compound, method, remark, result
single W adatom on the Ru(0001) surface alloy with 25 at.% In in the outermost layer, DFT (PBEsol), not checked against measurements; the added element's arrangement is assumed, hopping barrier along the easiest diffusion direction 2.343 eV; exchange diffusion barrier with a surface atom 2.517 eV
single Mo adatom on a 1-ML pseudomorphic Ta overlayer on W(110), RPBE, not checked against measurements; the added element's arrangement is assumed, hopping barrier along the easiest diffusion direction 0.487 eV
"isolated Mo_ad on Cu(110) (biaxial tension, ε = 1.5%)", r2SCAN+rVV10, "not checked against measurements; the adatom is metastable, as it's lower once it enters or rearranges the surface", hopping barrier along the easiest diffusion direction 0.150 eV; hopping diffusion barrier along the second easiest direction 1.282 eV; exchange diffusion barrier with a surface atom 0.250 eV
single ruthenium adatom on the (110) surface of molybdenum with half a monolayer of oxygen ordered (2×1) in threefold hollow sites, rev-vdW-DF2, "the same calculation in r2SCAN+rVV10 missed its lab check on barriers; the adatom is metastable, as it's lower once it enters or rearranges the surface; it may sink or react before it hops", hopping barrier along the easiest diffusion direction 0.942 eV; hopping diffusion barrier along the second easiest direction 1.231 eV
single Ru atom adsorbed on a two-monolayer pseudomorphic Ru film on Rh(111), r2SCAN+rVV10, not checked against measurements; the slab's magnetism may be an artefact; the added element's arrangement is assumed, hopping barrier along the easiest diffusion direction 0.522 eV
single Co adatom on the Ta(110) surface alloy with 25 at.% In in the outermost layer, RPBE, not checked against measurements; functionals disagree on its spin; the added element's arrangement is assumed, hopping barrier along the easiest diffusion direction 1.271 eV; exchange diffusion barrier with a surface atom 0.752 eV
a single Ir adatom on one layer of pseudomorphic Rh on Ir(111), DFT (PBEsol), not checked against measurements; the added element's arrangement is assumed, hopping barrier along the easiest diffusion direction 0.252 eV